Relaxed structures from a DFT study of Ir on Au's site at the 1/2⟨110⟩ 60° dislocation in Au (Fm-3m)

They can include metastable forms and reference structures, such as a clean host or a free molecule. Learned potentials proposed many of the starting structures, and made any amorphous part.

The defect in the dipole's cell (Au629Ir), relaxed in PBEsol with the first 426 atoms held:
630
Lattice="43.9403 0 -0.7218 1.2405 28.2963 0.7132 0 0 8.6613" pbc="T T T"
Au 20.598 1.246 -0.286
Au 27.482 3.318 -0.309
Au 32.586 3.256 -0.284
Au 22.343 3.484 -0.265
Au 42.462 10.467 -0.264
Au 44.093 12.923 -0.321
Au 37.706 3.279 -0.156
Au 29.203 5.614 -0.243
Au 34.266 5.583 -0.192
Au 24.117 5.735 -0.234
Au 30.933 7.942 -0.177
Au 25.957 8.037 -0.189
Au 40.888 8.031 -0.162
Au 41.219 1.049 -0.068
Au 39.33 5.637 -0.109
Au 35.922 7.942 -0.146
Au 42.842 3.41 -0.025
Au 19.93 20.302 0.224
Au 3.418 10.666 0.269
Au 1.867 8.208 0.388
Au 1.799 15.387 0.369
Au 20.11 27.293 0.397
Au 0.494 5.775 0.713
Au 44.384 24.811 0.692
Au 2.457 1.239 0.805
Au 4.097 3.591 0.917
Au 23.183 1.144 1.118
Au 7.662 1.351 1.085
Au 30.035 3.273 1.136
Au 18.012 1.334 1.193
Au 12.848 1.4 1.218
Au 35.143 3.259 1.212
Au 24.919 3.391 1.15
Au 19.751 3.582 1.217
Au 31.735 5.588 1.218
Au 26.666 5.664 1.198
Au 21.545 5.822 1.233
Au 5.761 5.899 1.224
Au 43.357 8.107 1.224
Au 40.011 10.398 1.245
Au 41.647 12.837 1.196
Au 43.294 15.285 1.17
Au 38.634 0.983 1.28
Au 9.334 3.659 1.262
Au 14.542 3.7 1.284
Au 36.798 5.597 1.295
Au 16.305 5.97 1.303
Au 33.429 7.931 1.283
Au 28.44 7.978 1.257
Au 38.409 7.977 1.301
Au 23.492 8.119 1.263
Au 18.646 8.322 1.307
Au 25.274 10.454 1.323
Au 43.805 1.14 1.448
Au 40.27 3.332 1.357
Au 41.872 5.698 1.374
Au 11.007 5.981 1.366
Au 9.122 8.33 1.445
Au 13.89 8.419 1.369
Au 20.42 10.669 1.357
Au 15.572 10.831 1.417
Au 22.11 13.006 1.426
Au 10.721 10.801 1.496
Au 12.356 13.234 1.533
Au 17.24 13.196 1.471
Au 18.917 15.545 1.533
Au 4.005 22.616 1.545
Au 2.067 27.171 1.468
Au 5.866 10.718 1.619
Au 7.485 13.149 1.627
Au 9.132 15.587 1.625
Au 14.023 15.634 1.564
Au 20.619 17.889 1.6
Au 10.79 18.008 1.618
Au 15.715 18.008 1.606
Au 7.477 20.34 1.625
Au 12.456 20.394 1.639
Au 9.081 22.722 1.625
Au 5.604 24.982 1.56
Au 7.237 27.334 1.633
Au 4.296 8.295 1.67
Au 4.246 15.476 1.737
Au 5.88 17.917 1.686
Au 2.531 20.204 1.712
Au 17.445 20.357 1.665
Au 14.144 22.739 1.703
Au 19.211 22.674 1.725
Au 10.732 25.063 1.705
Au 0.971 10.565 1.813
Au 2.598 13.026 1.765
Au 0.98 17.745 1.847
Au 20.953 24.951 1.775
Au 15.841 25.058 1.786
Au 22.688 27.201 1.808
Au 12.407 27.382 1.825
Au 17.54 27.356 1.858
Au 43.414 27.073 2.108
Au 1.488 3.501 2.22
Au 3.093 5.848 2.314
Au 5.052 1.319 2.366
Au 20.598 1.246 2.601
Au 10.262 1.38 2.627
Au 27.482 3.318 2.578
Au 32.586 3.256 2.603
Au 22.343 3.484 2.622
Au 6.723 3.623 2.591
Au 29.203 5.614 2.644
Au 42.462 10.467 2.623
Au 44.093 12.923 2.566
Au 44.024 20.101 2.555
Au 15.429 1.388 2.66
Au 37.706 3.279 2.731
Au 11.938 3.695 2.737
Au 17.148 3.66 2.698
Au 34.266 5.583 2.695
Au 24.117 5.735 2.653
Au 18.942 5.908 2.709
Au 30.933 7.942 2.711
Au 35.922 7.942 2.741
Au 25.957 8.037 2.698
Au 40.888 8.031 2.725
Au 21.054 8.219 2.725
Au 41.219 1.049 2.819
Au 39.33 5.637 2.779
Au 8.383 5.939 2.796
Au 13.651 5.997 2.784
Au 11.514 8.386 2.846
Au 16.263 8.397 2.781
Au 22.843 10.556 2.78
Au 17.998 10.77 2.828
Au 42.842 3.41 2.863
Au 13.146 10.839 2.897
Au 19.678 13.114 2.891
Au 14.798 13.238 2.943
Au 1.439 22.538 2.922
Au 3.031 24.902 2.941
Au 6.713 8.3 2.967
Au 8.297 10.752 2.992
Au 9.92 13.196 3.019
Au 11.576 15.624 3.033
Au 16.472 15.608 2.99
Au 18.173 17.963 3.049
Au 6.548 22.679 3.028
Au 4.653 27.264 2.984
Au 5.044 13.1 3.134
Au 6.69 15.538 3.118
Au 8.333 17.971 3.086
Au 13.252 18.023 3.052
Au 4.998 20.283 3.091
Au 19.93 20.302 3.111
Au 9.963 20.378 3.069
Au 14.952 20.387 3.098
Au 11.613 22.74 3.112
Au 8.168 25.039 3.072
Au 3.418 10.666 3.156
Au 3.428 17.845 3.199
Au 16.676 22.719 3.165
Au 18.393 25.019 3.232
Au 13.289 25.069 3.204
Au 9.827 27.364 3.191
Au 1.867 8.208 3.275
Au 1.799 15.387 3.256
Au 20.11 27.293 3.284
Au 14.975 27.384 3.3
Au 0.494 5.775 3.6
Au 44.384 24.811 3.579
Au 2.457 1.239 3.692
Au 4.097 3.591 3.804
Au 23.183 1.144 4.005
Au 7.662 1.351 3.972
Au 30.035 3.273 4.023
Au 24.919 3.391 4.037
Au 18.012 1.334 4.08
Au 12.848 1.4 4.105
Au 35.143 3.259 4.099
Au 19.751 3.582 4.104
Au 9.334 3.659 4.149
Au 31.735 5.588 4.105
Au 26.666 5.664 4.085
Au 21.545 5.822 4.12
Au 5.761 5.899 4.111
Au 28.44 7.978 4.144
Au 43.357 8.107 4.111
Au 40.011 10.398 4.132
Au 41.647 12.837 4.083
Au 43.294 15.285 4.057
Au 38.634 0.983 4.167
Au 40.27 3.332 4.244
Au 14.542 3.7 4.171
Au 36.798 5.597 4.182
Au 16.305 5.97 4.191
Au 33.429 7.931 4.17
Au 38.409 7.977 4.188
Au 23.492 8.119 4.15
Au 18.646 8.322 4.194
Au 25.274 10.454 4.21
Au 20.42 10.669 4.245
Au 43.805 1.14 4.335
Au 41.872 5.698 4.261
Au 11.007 5.981 4.253
Au 9.122 8.33 4.332
Au 13.89 8.419 4.257
Au 15.572 10.831 4.304
Au 22.11 13.006 4.313
Au 10.721 10.801 4.383
Au 12.356 13.234 4.42
Au 17.24 13.196 4.358
Au 18.917 15.545 4.42
Au 4.005 22.616 4.433
Au 5.604 24.982 4.447
Au 2.067 27.171 4.355
Au 5.866 10.718 4.506
Au 7.485 13.149 4.514
Au 9.132 15.587 4.512
Au 14.023 15.634 4.451
Au 20.619 17.889 4.487
Au 10.79 18.008 4.505
Au 15.715 18.008 4.493
Au 7.477 20.34 4.512
Au 12.456 20.394 4.526
Au 9.081 22.722 4.512
Au 7.237 27.334 4.52
Au 4.296 8.295 4.557
Au 4.246 15.476 4.624
Au 5.88 17.917 4.573
Au 2.531 20.204 4.599
Au 17.445 20.357 4.552
Au 14.144 22.739 4.59
Au 19.211 22.674 4.612
Au 10.732 25.063 4.592
Au 0.971 10.565 4.7
Au 2.598 13.026 4.652
Au 0.98 17.745 4.734
Au 20.953 24.951 4.662
Au 15.841 25.058 4.673
Au 22.688 27.201 4.695
Au 12.407 27.382 4.712
Au 17.54 27.356 4.746
Au 43.414 27.073 4.996
Au 1.488 3.501 5.107
Au 3.093 5.848 5.201
Au 5.052 1.319 5.253
Au 44.024 20.101 5.442
Au 20.598 1.246 5.488
Au 10.262 1.38 5.514
Au 15.429 1.388 5.547
Au 27.482 3.318 5.465
Au 32.586 3.256 5.49
Au 22.343 3.484 5.51
Au 6.723 3.623 5.478
Au 29.203 5.614 5.531
Au 24.117 5.735 5.54
Au 42.462 10.467 5.51
Au 44.093 12.923 5.453
Au 37.706 3.279 5.618
Au 11.938 3.695 5.624
Au 17.148 3.66 5.586
Au 34.266 5.583 5.582
Au 18.942 5.908 5.596
Au 30.933 7.942 5.598
Au 35.922 7.942 5.628
Au 25.957 8.037 5.586
Au 40.888 8.031 5.612
Au 21.054 8.219 5.612
Au 41.219 1.049 5.706
Au 39.33 5.637 5.666
Au 8.383 5.94 5.683
Au 13.651 5.997 5.671
Au 11.514 8.386 5.733
Au 16.263 8.397 5.668
Au 22.843 10.556 5.667
Au 17.998 10.77 5.715
Au 42.842 3.41 5.75
Au 13.145 10.839 5.784
Au 19.678 13.114 5.778
Au 14.798 13.238 5.83
Au 1.439 22.538 5.809
Au 3.031 24.902 5.828
Au 6.713 8.3 5.855
Au 8.297 10.752 5.879
Au 9.92 13.196 5.906
Au 11.576 15.624 5.92
Au 16.472 15.608 5.877
Au 13.252 18.023 5.939
Au 18.173 17.963 5.936
Au 6.548 22.679 5.916
Au 4.653 27.264 5.871
Au 3.418 10.666 6.043
Au 5.044 13.1 6.021
Au 6.69 15.538 6.005
Au 8.333 17.971 5.973
Au 4.998 20.283 5.978
Au 19.93 20.302 5.998
Au 9.963 20.378 5.956
Au 14.952 20.387 5.985
Au 11.613 22.74 5.999
Au 8.168 25.039 5.959
Au 1.799 15.387 6.143
Au 3.428 17.845 6.086
Au 16.676 22.719 6.052
Au 18.393 25.019 6.119
Au 13.289 25.069 6.091
Au 9.827 27.364 6.078
Au 1.867 8.208 6.162
Au 20.11 27.293 6.171
Au 14.975 27.384 6.187
Au 0.494 5.775 6.487
Au 44.384 24.811 6.466
Au 2.457 1.239 6.579
Au 4.097 3.591 6.692
Au 23.183 1.144 6.893
Au 7.662 1.351 6.859
Au 30.035 3.273 6.91
Au 24.919 3.391 6.925
Au 43.294 15.285 6.944
Au 18.012 1.334 6.968
Au 12.848 1.4 6.992
Au 35.143 3.259 6.987
Au 19.751 3.582 6.991
Au 9.334 3.659 7.037
Au 31.735 5.588 6.992
Au 26.666 5.664 6.973
Au 21.545 5.822 7.007
Au 5.761 5.899 6.998
Au 28.44 7.978 7.031
Au 23.492 8.119 7.038
Au 43.357 8.107 6.999
Au 40.011 10.398 7.019
Au 41.647 12.837 6.971
Au 38.634 0.983 7.053
Au 40.27 3.332 7.131
Au 14.542 3.7 7.058
Au 36.798 5.597 7.069
Au 41.872 5.698 7.149
Au 11.007 5.981 7.14
Au 16.305 5.97 7.078
Au 33.429 7.931 7.057
Au 38.409 7.977 7.075
Au 18.646 8.322 7.081
Au 13.89 8.419 7.144
Au 25.274 10.454 7.098
Au 20.42 10.669 7.131
Au 43.805 1.14 7.223
Au 9.122 8.33 7.219
Au 15.572 10.831 7.191
Au 22.11 13.006 7.2
Au 17.24 13.196 7.245
Au 2.067 27.171 7.242
Au 10.721 10.801 7.27
Au 12.356 13.234 7.307
Au 18.917 15.545 7.307
Au 14.023 15.634 7.338
Au 4.005 22.616 7.32
Au 5.604 24.982 7.334
Au 4.296 8.295 7.444
Au 5.866 10.718 7.393
Au 7.485 13.149 7.402
Au 9.132 15.587 7.399
Au 20.619 17.889 7.374
Au 10.79 18.008 7.392
Au 15.715 18.008 7.38
Au 7.477 20.34 7.399
Au 12.456 20.394 7.413
Au 17.445 20.357 7.439
Au 9.081 22.722 7.399
Au 7.237 27.334 7.407
Au 2.598 13.026 7.539
Au 4.246 15.476 7.511
Au 5.88 17.917 7.461
Au 2.531 20.204 7.486
Au 14.144 22.739 7.477
Au 19.211 22.674 7.499
Au 20.953 24.951 7.549
Au 10.732 25.063 7.479
Au 0.971 10.565 7.586
Au 0.98 17.745 7.621
Au 15.841 25.058 7.56
Au 22.688 27.201 7.582
Au 12.407 27.382 7.599
Au 17.54 27.356 7.633
Au 43.414 27.073 7.883
Au 1.488 3.502 7.994
Au 5.052 1.319 8.14
Au 3.093 5.848 8.088
Au 44.024 20.101 8.33
Au 10.262 1.38 8.401
Au 15.429 1.388 8.434
Au 6.723 3.623 8.365
Au 11.938 3.695 8.511
Au 17.148 3.66 8.472
Au 18.942 5.908 8.483
Au 21.054 8.219 8.499
Au 8.383 5.939 8.569
Au 13.651 5.997 8.558
Au 11.514 8.386 8.62
Au 16.263 8.397 8.555
Au 22.843 10.556 8.554
Au 17.998 10.77 8.602
Au 6.713 8.3 8.741
Au 13.146 10.839 8.671
Au 19.678 13.114 8.665
Au 14.798 13.238 8.717
Au 1.439 22.538 8.695
Au 3.031 24.902 8.715
Au 8.297 10.752 8.766
Au 9.92 13.196 8.793
Au 11.576 15.624 8.807
Au 16.472 15.608 8.764
Au 13.252 18.023 8.826
Au 18.173 17.963 8.823
Au 9.963 20.378 8.843
Au 6.548 22.679 8.802
Au 8.168 25.039 8.846
Au 4.653 27.264 8.757
Au 5.044 13.1 8.908
Au 6.69 15.538 8.892
Au 8.333 17.971 8.86
Au 4.998 20.283 8.865
Au 14.952 20.387 8.872
Au 11.613 22.74 8.886
Au 16.676 22.719 8.939
Au 3.428 17.845 8.973
Au 18.393 25.019 9.006
Au 13.289 25.069 8.977
Au 9.827 27.364 8.965
Au 14.975 27.384 9.074
Au 30.898 0.94 -0.379
Au 25.765 1.047 -0.359
Au 36.043 0.954 -0.277
Au 37.557 10.347 -0.156
Au 39.202 12.779 -0.185
Au 40.848 15.216 -0.199
Au 42.472 17.649 -0.217
Au 32.637 10.307 -0.126
Au 27.719 10.377 -0.126
Au 29.422 12.734 -0.066
Au 34.315 12.703 -0.103
Au 35.975 15.122 -0.085
Au 37.6 17.568 -0.056
Au 24.542 12.895 -0.036
Au 31.097 15.105 -0.014
Au 26.219 15.234 0.034
Au 32.752 17.507 0.024
Au 39.172 20.024 -0.025
Au 21.354 15.452 0.075
Au 27.904 17.58 0.098
Au 23.055 17.792 0.144
Au 29.671 19.947 0.123
Au 34.365 19.94 0.065
Au 32.183 22.268 0.108
Au 37.485 22.381 0.131
Au 24.854 20.128 0.198
Au 26.917 22.435 0.213
Au 33.912 24.609 0.186
Au 28.719 24.676 0.223
Au 21.758 22.605 0.271
Au 39.143 24.696 0.32
Au 23.527 24.861 0.302
Au 30.447 26.933 0.263
Au 35.599 26.935 0.291
Au 25.273 27.099 0.324
Au 40.816 26.998 0.545
Au 42.772 22.469 0.582
Au 33.464 0.939 1.093
Au 28.336 0.975 1.064
Au 30.175 10.326 1.318
Au 35.099 10.317 1.31
Au 36.759 12.732 1.306
Au 38.408 15.169 1.306
Au 40.026 17.603 1.319
Au 41.592 20.025 1.276
Au 31.869 12.7 1.363
Au 26.978 12.798 1.393
Au 33.534 15.108 1.394
Au 35.172 17.527 1.435
Au 28.653 15.143 1.456
Au 23.787 15.343 1.499
Au 30.319 17.495 1.518
Au 32.02 19.885 1.536
Au 36.755 19.992 1.487
Au 25.48 17.681 1.566
Au 27.281 20.026 1.608
Au 34.848 22.336 1.562
Au 29.539 22.359 1.623
Au 31.332 24.598 1.63
Au 22.403 20.223 1.659
Au 40.104 22.419 1.683
Au 24.323 22.521 1.691
Au 36.526 24.657 1.657
Au 26.116 24.763 1.707
Au 33.019 26.917 1.703
Au 27.862 27.003 1.73
Au 38.201 26.966 1.827
Au 41.77 24.726 1.989
Au 30.898 0.94 2.508
Au 25.765 1.047 2.527
Au 36.041 0.954 2.61
Au 37.557 10.348 2.731
Au 39.202 12.779 2.701
Au 40.848 15.215 2.688
Au 42.472 17.649 2.67
Au 32.638 10.306 2.761
Au 27.719 10.376 2.762
Au 29.422 12.727 2.823
Au 34.313 12.711 2.784
Au 35.97 15.129 2.8
Au 37.593 17.571 2.829
Au 24.541 12.895 2.851
Au 31.096 15.09 2.875
Au 26.217 15.233 2.923
Au 32.746 17.487 2.924
Au 39.169 20.024 2.862
Au 21.355 15.453 2.962
Au 27.897 17.577 2.986
Au 23.056 17.793 3.031
Au 29.661 19.933 3.026
Au 34.372 19.934 2.974
Au 32.207 22.304 3.025
Au 37.48 22.379 3.016
Au 24.856 20.127 3.083
Au 26.916 22.432 3.1
Au 33.921 24.616 3.072
Au 28.723 24.676 3.111
Au 30.449 26.931 3.148
Au 21.756 22.604 3.158
Au 39.141 24.695 3.207
Au 23.526 24.861 3.189
Au 35.601 26.935 3.178
Au 25.272 27.099 3.211
Au 40.815 26.997 3.432
Au 42.773 22.468 3.468
Au 33.464 0.939 3.98
Au 28.337 0.974 3.951
Au 30.175 10.325 4.205
Au 35.099 10.316 4.195
Au 36.759 12.735 4.191
Au 38.408 15.169 4.191
Au 40.025 17.603 4.204
Au 41.591 20.024 4.164
Au 31.87 12.696 4.252
Au 26.979 12.798 4.28
Au 28.653 15.144 4.344
Au 33.532 15.107 4.294
Au 35.171 17.524 4.327
Au 23.787 15.343 4.387
Au 30.32 17.495 4.396
Au 36.753 19.991 4.384
Au 25.481 17.682 4.456
Au 32.014 19.892 4.466
Au 27.277 20.026 4.504
Au 22.404 20.223 4.547
Au 34.849 22.337 4.452
Au 29.535 22.361 4.499
Au 31.333 24.6 4.528
Au 36.526 24.657 4.546
Au 40.106 22.42 4.57
Au 24.323 22.52 4.576
Au 26.116 24.763 4.593
Au 33.019 26.916 4.59
Au 27.862 27.005 4.616
Au 38.201 26.966 4.714
Au 41.771 24.726 4.875
Au 30.899 0.94 5.395
Au 25.764 1.048 5.414
Au 36.043 0.955 5.497
Au 32.638 10.305 5.648
Au 37.557 10.348 5.617
Au 27.719 10.376 5.65
Au 39.202 12.779 5.588
Au 40.848 15.215 5.575
Au 42.471 17.649 5.556
Au 29.422 12.731 5.712
Au 34.315 12.702 5.67
Au 24.543 12.894 5.739
Au 35.975 15.123 5.686
Au 37.601 17.568 5.713
Au 39.171 20.023 5.747
Au 31.096 15.1 5.764
Au 26.219 15.234 5.811
Au 21.355 15.453 5.849
Au 32.749 17.507 5.825
Au 27.905 17.582 5.873
Au 23.055 17.792 5.919
Au 34.363 19.943 5.884
Au 29.668 19.953 5.929
Au 32.174 22.272 5.94
Au 37.487 22.381 5.901
Au 24.854 20.127 5.97
Au 26.916 22.435 5.987
Au 21.757 22.604 6.045
Au 33.912 24.61 5.957
Au 28.718 24.678 5.998
Au 30.447 26.934 6.035
Au 39.143 24.697 6.094
Au 23.527 24.86 6.076
Au 35.601 26.936 6.065
Au 25.273 27.099 6.098
Au 40.816 26.998 6.319
Au 42.773 22.467 6.356
Au 28.337 0.974 6.838
Au 33.464 0.939 6.868
Au 41.591 20.024 7.05
Au 30.176 10.327 7.092
Au 35.1 10.315 7.083
Au 31.869 12.699 7.138
Au 36.759 12.732 7.08
Au 38.409 15.169 7.08
Au 40.027 17.602 7.092
Au 26.982 12.806 7.167
Au 33.537 15.097 7.173
Au 28.663 15.167 7.231
Au 35.19 17.509 7.208
Au 23.787 15.343 7.274
Au 30.338 17.534 7.287
Au 25.481 17.68 7.341
Ir 32.014 19.864 7.33
Au 36.763 19.988 7.266
Au 34.874 22.348 7.337
Au 27.269 20.026 7.389
Au 22.404 20.224 7.434
Au 29.545 22.371 7.392
Au 31.33 24.612 7.412
Au 36.527 24.661 7.433
Au 40.106 22.42 7.457
Au 24.323 22.52 7.464
Au 26.115 24.764 7.481
Au 33.022 26.917 7.477
Au 27.861 27.006 7.504
Au 38.202 26.965 7.601
Au 41.771 24.726 7.762
